Simulation summary

r2SCAN gives Au$_2$Ni$_3$Nb (Cmmm, #65) a volume per atom of 14 Å³ per atom.